First-principles data

compound & symmetry & system & method & computed E_g [eV] \\
\hline
MnFeGaBi(100) surface & Pmn2_1 & slab thickness = 8.2 Å & DFT-PBE & 0.00 \\